r2SCAN+U run on monoclinic RbVF4·2H2O (space group C2/c) finished: unsigned quadrupole coupling constant (QCC) of V = 10.6 MHz, highest nuclear quadrupole resonance frequency of vanadium = 2.27 MHz, principal component of the electric field gradient at the oxygen site = -12.3 ×10²¹ V/m², EFG asymmetry (O) = 0.71, unsigned quadrupole coupling constant (QCC) of O = 7.59 MHz, highest nuclear quadrupole resonance frequency of oxygen = 2.11 MHz
r2SCAN meta-GGA run on tetragonal Ba2PdGa4Ge3 (space group P-4m2) finished: imaginary part of the interband dielectric function at 3 eV = 15, imaginary part of the interband dielectric function at 5 eV = 7.3
r2SCAN meta-GGA run on tetragonal ordered Zr0.2Ti0.8Co (space group P4/mmm) finished: mean Bader basin volume V_Bader of Zr = 14.2 Å³, mean Bader basin volume V_Bader of Ti = 10.0 Å³, mean Bader basin volume V_Bader of Co = 17.1 Å³
r2SCAN meta-GGA run on cubic ScNbRu2 (space group Fm-3m) finished: small-sphere absorption in water over the 400–700 nm range = 8.5 μm²/μm³, small-sphere absorption in water over the 700–1350 nm range = 3.6 μm²/μm³
r2SCAN meta-GGA run on trigonal CaY (space group P-3m1) finished: Y atomic magnetic moment μ(Y) = 0.35 μB
r2SCAN meta-GGA run on monoclinic K2Li2IrO4 (space group C2/m) finished: atomic volume = 12.0 Å³/atom
r2SCAN+rVV10 run on rhombohedral BaSrIrSi (space group R3m) finished: dip position in the reflection spectrum = 670 nm, reflectance R(λ_dip) = 42 %
r2SCAN meta-GGA run on orthorhombic Zr3SnO (space group Cmcm) finished: reflectance at a wavelength of 450 nm = 47 %, reflectance at a wavelength of 550 nm = 51 %, reflectance at a wavelength of 633 nm = 51 %, reflectance at a wavelength of 650 nm = 51 %
r2SCAN meta-GGA run on monoclinic Ho7Au2Te2 (space group C2/m) finished: holmium 5d occupation number per atom = 2.1, centroid of the occupied Ho 5d PDOS (E_F = 0) = -2.05 eV, gold 5d occupation number per atom = 9.4, centroid of the occupied Au 5d PDOS (E_F = 0) = -5.36 eV, tellurium 5s occupation number per atom = 1.6, centroid of the occupied Te 5s PDOS (E_F = 0) = -12.56 eV
r2SCAN meta-GGA run on orthorhombic La2RhGe3 (space group Fmmm) finished: imaginary part of the interband dielectric function at 0.5 eV = 53, imaginary part of the interband dielectric function at 0.75 eV = 30, imaginary part of the interband dielectric function at 1 eV = 21, imaginary part of the interband dielectric function at 1.25 eV = 21, imaginary part of the interband dielectric function at 1.5 eV = 23, imaginary part of the interband dielectric function at 2 eV = 19
r2SCAN meta-GGA run on orthorhombic EuIrGe2 (space group Cmcm) finished: N(E_F) = 0.73 per eV per atom
r2SCAN meta-GGA run on orthorhombic Sc3Zn3Al (space group Imm2) finished: magnetization = 0.086 T, Fermi-level spin polarization = 18 %
r2SCAN+rVV10 run on hexagonal Sr6AlSb2 (space group P-62m) finished: aluminum 3p occupation number per atom = 3.7, centroid of the occupied Al 3p PDOS (E_F = 0) = -1.04 eV, antimony 5s occupation number per atom = 1.8, centroid of the occupied Sb 5s PDOS (E_F = 0) = -9.33 eV, antimony 5p occupation number per atom = 4.9, centroid of the occupied Sb 5p PDOS (E_F = 0) = -2.54 eV
r2SCAN meta-GGA run on tetragonal MgCrRh6 (space group P4/mmm) finished: principal component of the electric field gradient at the magnesium site = 0.24 ×10²¹ V/m², EFG asymmetry (Mg) = 0.00, unsigned quadrupole coupling constant (QCC) of Mg = 1.14 MHz, highest nuclear quadrupole resonance frequency of magnesium = 0.343 MHz, principal component of the electric field gradient at the chromium site = -0.65 ×10²¹ V/m², EFG asymmetry (Cr) = 0.00
r2SCAN meta-GGA run on orthorhombic LaAuGe3 (space group Cmcm) finished: real part of the dielectric function at 633 nm = -8.1, imaginary part of the dielectric function at 633 nm = 24
r2SCAN meta-GGA run on trigonal BaRuTaO6 (space group P312) finished: shear modulus = 38.4 GPa, elastic modulus = 102 GPa, Poisson's coefficient ν = 0.33, theoretical density = 6.19 g cm⁻³, inverse volume compressibility = 90.3 GPa, universal elastic anisotropy (A_U) = 1.3
r2SCAN meta-GGA run on orthorhombic Sr3Mg2Zn9 (space group Immm) finished: atomic volume = 20.9 Å³/atom
r2SCAN+rVV10 run on cubic Li6CdI8 (space group Fm-3m) finished: cadmium 4d occupation number per atom = 10, Cd 4d-band center vs. VBM (occupied states) = -7.59 eV, iodine 5p occupation number per atom = 5.6, I 5p-band center vs. VBM (occupied states) = -1.41 eV
r2SCAN meta-GGA run on tetragonal SrRhSi3 (space group I4mm) finished: reflectance at a wavelength of 450 nm = 46 %, reflectance at a wavelength of 550 nm = 53 %, reflectance at a wavelength of 633 nm = 65 %, reflectance at a wavelength of 650 nm = 66 %
HSE06 hybrid DFT run on KIn(TeO3)2 (space group Pnma) finished: calculated band gap = 4.11 eV
r2SCAN meta-GGA run on tetragonal La2Rh2AsPO2 (space group P4mm) finished: magnetic moment = 0.07 Bohr magnetons per atom
r2SCAN meta-GGA run on γ-copper pyrovanadate finished: copper 3d occupation number per atom = 9.1, Cu 3d-band center vs. VBM (occupied states) = -2.01 eV, vanadium 3d occupation number per atom = 2.9, V 3d-band center vs. VBM (occupied states) = -3.86 eV, oxygen 2p occupation number per atom = 4.9, O 2p-band center vs. VBM (occupied states) = -3.20 eV
r2SCAN meta-GGA run on RbBa3BiO6 (space group R-3c) finished: mean Bader basin volume V_Bader of Rb = 23.1 Å³, mean Bader basin volume V_Bader of Ba = 24.8 Å³, mean Bader basin volume V_Bader of Bi = 12.6 Å³, mean Bader basin volume V_Bader of O = 15.7 Å³
HSE06 hybrid DFT run on Rb2PdVS4 (space group Fddd) finished: max. abs. magnetic moment per Pd atom (within atomic spheres) = 0.42 μB